When lanthanum- and chlorine-doped TiO₂ of the α-PbO₂ type (1 La in place of titanium and 1 Cl in place of oxygen in 8 formula units) (lowest arrangement found, stress-free, space group P1) is calculated with HSE06 on r²SCAN+rVV10 geometries (remark: not checked against measurements; the α-PbO2-type cell is partly reconstructed; the α-PbO2-type cell's phonons weren't tested), the computed energy gap is 4.0 eV.
When an O vacancy whose neighbors include 2 N in place of 2 O, near the interface of a-HfO₂ on a-In₂O₃ (0.6 Å into the amorphous In2O3 from interface 1) is calculated with r2SCAN (remark: one site in one model; one charge is only metastable; the glass itself may hold the carrier; includes a wider rearrangement of the stack; an unsure charge correction; the same calculation in HSE06 missed its lab check), the (+2/+1) charge transition level above the VBM of amorphous In₂O₃ is 1.83 eV and the (+2/0) charge transition level above the VBM of amorphous In₂O₃ is 1.87 eV.
We ran r2SCAN on an O atom (bonded to 2 In and 1 Ga; 2.94 Å from the defect) at an O vacancy holding two H (charge 0; as two H on metals; the missing O was bonded to 2 In and 2 Zn; nearest metals In at 1.9 Å, In at 2.2 Å, Zn at 2.3 Å, Zn at 2.3 Å and Ga at 3.4 Å) in amorphous InGaZnO4 of low density (5.24 g/cm³) (remark: such values missed their lab check; a learned potential made the glass) and found that its ¹⁷O quadrupolar coupling constant C_Q is 4.94 MHz and its quadrupolar asymmetry is 0.56.
When gaseous MnF⁺ (sextet, cation of: manganese monofluoride) is calculated with ωB97X-D3(BJ), the zero-point energy is 0.046 eV and the vibrational wavenumber in the harmonic approximation is 749 1/cm.
We ran PBEsol on polar orthorhombic (Pca21) ZrO₂ with Ba on 3.12% of the cation sites and compensating vacancies on 1.56% of the O sites ((001) film at -3% biaxial strain, one quasi-random Zr31BaO63 cell, single domain, axis 1 the long one and 3 along the polarization as counted from fluorite) (remark: not checked against measurements) and found that its stiffness tensor element c44 is 83 GPa, its stiffness tensor element c55 is 91 GPa and its stiffness tensor element c66 is 131 GPa.
We ran r2SCAN on a freestanding 2.28 nm (001) film of TaP [I4₁md] (16 atomic layers, unlike faces with the top one Ta-terminated) (remark: magnetic here, unlike the bulk, perhaps spuriously) and found that its optimized spacing between layers 1 and 2, counted from the top surface is 0.764 Å, its optimized spacing between layers 2 and 3, counted from the top surface is 1.934 Å and its optimized spacing between layers 3 and 4, counted from the top surface is 0.956 Å.
We ran PBE0-D3(BJ) on the gas-phase reaction GeH3(OMe) → GeH3 + OMe and found that its initial-state Ge-O bond length for the ligand that is lost is 1.776 Å, its sum of Wiberg-Mayer bond orders to the leaving ligand is 0.79, its relaxed bond force constant k_relaxed for the bond that dissociates is 381 N/m, its q_Bader(LG), reactant (LG = leaving group) is -0.64 e and its electronic dissociation energy with fragments kept at their geometries in the reactant is 364 kJ/mol.
We ran PBE0-D3(BJ)//ωB97X-D3(BJ) on the gas-phase ion-pair formation e⁻ + Zr(NEtMe)3 → Zr(NEtMe)2⁺ (rearranged) + NEtMe⁻ + e⁻ (remark: not checked against measurements) and found that its thermodynamic threshold energy at 0 K is 8.24 eV.
We ran HSE06 + Boltzmann transport with a constant mean free path on LiMgPdSb [F4̄3m] (r2SCAN structure) (remark: the same calculation in r2SCAN missed its lab check; the lattice has imaginary phonons at 295 K in one or more functionals) and found that its ordinary low-field Hall coefficient RH at 295 K (negative for electrons) is 6.79 ×10⁻¹⁰ m³/C.
When rocksalt-structured Al₀.₆₇Sc₀.₃₃N with substitutional La at a cation fraction of 2.08% (stress-free, one quasi-random Al31Sc16LaN48 cell) is calculated with LDA (remark: not checked against measurements), the a-axis length is 4.214 Å.
We ran ωB97M-V/SMD//B3LYP-D4 on the aqueous cleavage of the Si-Si bond of SiF-Si at a corner of a ten-atom cage cut from silicon and capped with H, as on a (111) face (a cluster model of silicon) by water (3 further explicit waters, in pure water, associative path) (remark: this method missed its lab check) and found that its relative electronic energy of the pre-reactive complex (separated reactants set to zero) is -20.9 kJ/mol, its electronic energy of transition state 1 (silicon–oxygen bond formation) referenced to the infinitely separated reactants is 32.5 kJ/mol, its electronic energy of the adduct intermediate relative to the separated reactants is 21.1 kJ/mol, its electronic energy of the second transition state relative to the separated reactants (Si-Si breaks and 2 H transfers) is 60.8 kJ/mol and its E_elec(PC) rel. to isolated reactants is -99.2 kJ/mol.
When bare NiO(100) is calculated with r²SCAN+rVV10 (remark: no Hubbard U; a thin slab's edges, which may be those of its other face), the valence band edge energy on the absolute vacuum scale is -4.78 eV and the conduction-band minimum (CBM) referenced to vacuum is -2.90 eV.
We ran rev-vdW-DF2 on SiCl adsorbed on the Ni(111) surface and found that its nearest-neighbour Si_ads–Ni_surf distance is 2.18 Å and its intra-adsorbate Si–Cl bond length is 2.05 Å.
When NaCl-type MgO with 2 Be substituted for Mg per 16 formula units (one quasi-random cell, (111) film clamped to the lattice of VN, space group P1, pseudocubic axes a ≤ b ≤ c) is calculated with LDA (remark: the same calculation in r2SCAN+rVV10 missed its lab check; r2SCAN+rVV10 missed a lab check of how strain shifts anatase's soft mode), the soft-mode frequency along the a axis is 393 1/cm, the soft-mode frequency along the b axis is 498 1/cm, the soft TO mode frequency for E ∥ c is 492 1/cm, the soft-mode fraction of the ionic dielectric constant along a is 0.15, the fractional soft-mode contribution to ε_ion along b is 0.16 and the proportion of the ionic dielectric response along c arising from the soft phonon is 0.11.
We ran PBE0-D3(BJ)//ωB97X-D3(BJ) on the electron-induced loss of a singly charged chlorine cation from gas-phase AlCl₂(OH) leaving neutral AlCl(OH) and 2 free electrons (remark: not checked against measurements) and found that its thermodynamic threshold energy at 0 K is 17.86 eV.
When gaseous Ta(OEt) (name: ethoxotantalum) is calculated with B2GP-PLYP-D3(BJ)//ωB97X-D3(BJ) (remark: not checked against measurements; spin-contaminated; an electronic state is unsure), the vertical electron affinity (VEA) is 0.24 eV.
We ran rev-vdW-DF2 on outward diffusion of C at the Ru/Si-terminated CsCl-type RuSi(110) surface (1.4 C atoms/nm², from its most stable site 2.15 to 4.3 Å deep to that up to 2.15 Å deep) (remark: not checked against measurements) and found that its zero-point-exclusive overall barrier height is 1.90 eV, its zero-point energy correction to the barrier is -0.03 eV and its pre-exp. factor (300 °C) is 8.4e+12 s⁻¹.
We ran LDA on cation-codoped polar orthorhombic ZrO₂ containing Mg (3.12% of cation sites) and Ta (6.25% of cation sites) (stress-free, one quasi-random Zr29Ta2MgO64 cell, single domain, axis 1 the long one and 3 along the polarization as counted from fluorite) (remark: not checked against measurements) and found that its stiffness tensor element c11 is 394 GPa, its stiffness tensor element c22 is 388 GPa, its stiffness tensor element c33 is 370 GPa, its stiffness tensor element c23 is 130 GPa, its stiffness tensor element c13 is 123 GPa and its stiffness tensor element c12 is 160 GPa.
When the aqueous-phase reaction of CH₃COOH with Si(OH)₂(OSiH₃)₂ to form Si(OH)₂(OSiH₃)(OC(O)(CH₃)) and SiH₃(OH) (undissociated molecules at 1 mol/L in pure water, no explicit solvent) is calculated with ωB97M-V/C-PCM//B3LYP-D4 (remark: checked against only a few measurements), the Gibbs free energy change for the reaction at 25 °C is 29.0 kJ/mol.
When the band of the Ge-Si stretch of SiH bonded to two Cl and Ge (one mode per cell) at the reacting site after the step SiH2Cl2(g) → SiHCl2* + H* (at two bonded surface atoms (bare Ge and bare Ge)) on H/Ge(110) (H-capped everywhere but the reacting site) (1.4 nm² cell) is calculated with r²SCAN+rVV10 (remark: not checked against measurements; this method's intensities are noisy on Si and Ge, and weak ones by twofold or more; the product may have lower forms), the infrared intensity per cell for polarization perpendicular to the surface is 0.1 km/mol.
When the reaction MoCl5 → MoCl4* + Cl* at a full inhibitor layer of (dimethylamino)dimethyl(octyl)silane (bound by SiMe2(nOct)(NMe2) → SiC11H26N* + CH3*; 1.3 per nm²), less one molecule per cell, on clean W(110) (1.48 nm² cell) is calculated with rev-vdW-DF2//r²SCAN+rVV10 (remark: not checked against measurements; other bonds change too; the inhibitors move aside, over an unknown barrier), the final-state energy with products adsorbed, relative to reactants at infinite separation is -6.53 eV.
When Br diffusing interstitially in Mo [Im3̄m] is calculated with r²SCAN + harmonic transition-state theory (remark: not checked against measurements; the small cell strains the interstitial, raising its energy; the small cell strains the saddle, raising its energy; rough, as the barrier is comparable to kT; most of the impurity would be trapped at vacancies, so a measured diffusivity would be lower), the log₁₀[D(100 °C)/(m² s⁻¹)] is -8.5, the log₁₀[D(400 °C)/(m² s⁻¹)] is -8.3, the log₁₀[D(800 °C)/(m² s⁻¹)] is -8.2, the activation energy for diffusion from the Arrhenius slope at 400 °C is 0.04 eV and the base-10 logarithm of the Arrhenius prefactor for diffusion in m²/s at 400 °C is -8.1.
When an O vacancy holding one H (charge 0; as H on metal; the missing O was bonded to 2 Ga and 1 Zn; nearest metals Ga at 1.6 Å, Ga at 1.9 Å, Zn at 2.5 Å, Zn at 3.0 Å and Zn at 3.3 Å) in amorphous ternary oxide containing gallium and zinc in a mole ratio of 1 to 1 is calculated with HSE06 on r²SCAN geometries (remark: not checked against measurements; a learned potential made the glass; this form is never the stable one in HSE06), the second-moment width √M2 of the full In, Ga and H ESR hyperfine envelope is 84.6 mT, the standard deviation of the full EPR spectrum due to In, Ga and H hyperfine splittings excluding the largest-contributing nucleus is 8.3 mT and the spin participation ratio (as a fraction of a cell of about 160 atoms) is 0.037.
When the N_{Si}-Te_{Si} complex in Si (charge +1, C3v symmetry) is calculated with RPBE at r²SCAN's lattice, the mean bond length d_N–Si from the defect N to its 3 nearest Si atoms (64-atom host supercell, 1×1×1 k-mesh) is 1.851 Å.